Simulation summary

With PBEsol + non-self-consistent spin-orbit coupling on rescaled r²SCAN geometries, we obtain for an isolated [110] wire in vacuum, 0.98 nm in diameter, of AlIr [Pm3̄m] (24 atoms per repeat, as Al12Ir12, 300 K, current along the wire) (remark: not checked against measurements) a ballistic conductance at E − E_F = -0.2 eV of 5.88 G₀, a ballistic conductance at E − E_F = -0.1 eV of 5.62 G₀, a ballistic conductance at E − E_F = +0.1 eV of 5.89 G₀ and a ballistic conductance at E − E_F = +0.2 eV of 5.99 G₀.

With HSE06 on r²SCAN+rVV10 geometries, we obtain for Ca-Si co-doped wurtzite AlN with 16.7% Ca and 16.7% Si on the cation sites (stress-free, one quasi-random Al32Ca8Si8N48 cell, uniform polarization reversal through the layered hexagonal structure) (remark: not checked against measurements) a ferroelectric switching barrier of 318.8 meV per formula unit.

Calculations on cubic zinc-blende AlN with 25% of the cations substituted by Mg and 25% by Ti (stress-free, one quasi-random Al24Mg12Ti12N48 cell) with r²SCAN+rVV10 yield an average Bader charge of Al of 2.48 e, an average Bader charge of Ti of 2.02 e, an average Bader charge of Mg of 1.69 e and an average Bader charge of N of -2.17 e.

Calculations on a shorted MIM capacitor with W(110) electrodes and a tetragonal (P42/nmc) HfO₂(100) dielectric (8 cation planes thick, clamped to the polar phase's lattice, pseudocubic indices, fourfold axis in the plane along the polar phase's long axis, bcc W strained to fit the film, abrupt single-domain model, at the narrower of its two interfaces) with r²SCAN+rVV10 (remark: not checked against measurements) yield an areal number density of film O to electrode W contacts of 16.6 per nm², a min. contact length (film O to electrode W) of 2.08 Å, an average O(film)–W(electrode) bond length of 2.17 Å, an areal number density of film Hf to electrode W contacts of 30.6 per nm², a min. contact length (film Hf to electrode W) of 2.87 Å and an average Hf(film)–W(electrode) bond length of 3.36 Å.

With r²SCAN+rVV10 with HSE06 band edges, we obtain for Ni at the In position in indium monoantimonide (InSb) (in the growth that favours it most, with chemical potentials relative to the elements of -0.33 eV for Ni and -0.19 eV for In) (remark: an unsure finite-size correction; not checked against measurements) a charge-state 0 formation energy (E_F at the VB maximum) of 1.96 eV, a charge-state -1 formation energy (E_F at the VB maximum) of 2.06 eV, a charge-state -2 formation energy (E_F at the VB maximum) of 2.74 eV and a defect formation enthalpy with the Fermi energy at midgap of 1.87 eV.

With PBEsol + dilute-defect thermodynamics, we obtain for interstitial Lu in LuSi [Cmcm] (in an open site, not as a dumbbell, lowest such form found) (remark: not checked against measurements) an effective formation energy at 300 °C in the stoichiometric crystal of 6.44 eV, an effective formation energy at 300 °C with 0.2 at.% excess Lu of 4.16 eV and an effective formation energy at 300 °C with 0.2 at.% excess Si of 7.71 eV.

Calculations on the gas-phase dissociative ionization e⁻ + furan → C4H3O⁺ (SMILES [c]1ccoc1) + H + 2 e⁻ with r²SCAN-D4//ωB97X-D3(BJ) yield a thermodynamic threshold energy at 0 K of 13.66 eV.

With HSE06 on r²SCAN+rVV10 geometries, we obtain for wurtzite AlN with Gd replacing Al at the 180° domain wall on (213̄0) (an IDB* with a kink every 2½ cells, whose step moves those kinks, charge 0, one defect per 82 Å² of wall) (remark: not checked against measurements) an energy barrier for the domain wall to step through the defect in the easier direction of 0.787 eV, a harder-direction activation barrier for a domain-wall step across the defect of 0.827 eV, a ΔE_barrier for the DW to pass the defect, overall, easier direction of 1.155 eV, a largest overall uphill energy for the domain wall to get past the defect, harder of the two directions of 1.173 eV and a domain-wall motion barrier without the defect, for the same wall area of 1.011 eV.